Calculated properties

| Crystal | Space group | Case | experiment | Theory | Remark | Result |
|---|---|---|---|---|---|---|
| WBe2 | P6/mmm | - | - | r2SCAN | - | shear modulus 184.8 GPa; Young's modulus 432 GPa |
| MgSbTe | #8 | - | - | r²SCAN+rVV10 | - | calculated direct band gap 0.52 eV |
| Ti2Ni3As4 | Pm | - | - | r²SCAN+rVV10 | the magnetic order is undecided | maximum local magnetic moment 0.22 μB; saturation magnetic polarisation J$_{s}$ 0.01 T; modulus of the electron spin polarization P(E$_{F}$) 6 %; E(lowest non-FM order) − E(FM) 0.0 meV per magnetic atom |
| Mn$_{2}$O$_{3}$(OH) | #6 | - | - | r²SCAN+U | - | B$_{0}$ 139 GPa |
| LiSi$_{3}$BO$_{8}$ | #2 | - | - | G0W0 with the Bethe-Salpeter equation (from r²SCAN) | - | lowest direct excitonic transition energy from G₀W₀ and the Bethe–Salpeter equation 8.65 eV; calculated electron–hole binding energy counted in the optical gap E$_{opt}$ 0.91 eV |
| LaNbF$_{7}$ | #12 | - | - | r²SCAN+rVV10 | - | E$_{f}$ -3.80 eV/atom |
| Sc$_{3}$VFe$_{5}$ | #166 | - | - | r2SCAN | - | crystallographic density D$_{x}$ 5.69 g/cm³; ΔE vs. competing phases -7 meV/atom; energy of cohesion 4.60 eV/atom; D(E$_{F}$) 0.39 per eV per atom |
| K3CaY3Te7 | P3m1 | - | - | r2SCAN | the crystal is unstable | tellurium release energy referenced to solid Te 3.12 eV per Te atom |
| CoPdGa | #62 | - | - | r2SCAN | - | E$_{f}$ -0.26 eV/atom |
| ErMn7O12 | Im-3 | - | - | r²SCAN+U | - | crystallographic density D$_{x}$ 6.05 g/cm³; ΔE vs. competing phases 59 meV/atom; D(E$_{F}$) 0.15 per eV per atom |
| AuScTe3 | P-1 | - | - | r²SCAN+rVV10 | - | V/N 30.0 A^3/atom |
| TeO3 | Pm-3m | no spin | TeO3 (R-3c): formation enthalpy = -348 kJ/mol, or -0.902 eV/atom (298 K) | r2SCAN | - | E$_{f}$ -0.74 eV/atom |
| V$_{2}$MoO$_{8}$ | #31 | spin-restricted | - | r²SCAN+rVV10 | - | B$_{0}$ 91 GPa |
| CrB$_{2}$C$_{2}$ | #58 | - | - | r2SCAN | - | crystallographic density D$_{x}$ 3.94 g/cm³; ΔE vs. competing phases 131 meV/atom; energy of cohesion 6.30 eV/atom; D(E$_{F}$) 0.27 per eV per atom |
| ZrTaV$_{2}$Se$_{6}$ | #4 | - | - | r²SCAN+rVV10 | - | crystallographic density D$_{x}$ 6.83 g/cm³; ΔE vs. competing phases 53 meV/atom; energy of cohesion 5.19 eV/atom; D(E$_{F}$) 0.32 per eV per atom |
| chalcopyrite BeSiAs2 | I-42d | - | - | AFQMC on cohesion (with the RPA's size correction) | - | E$_{coh}$ (AFQMC) 3.86 eV/atom; correlation share of E$_{coh}$ 43 % |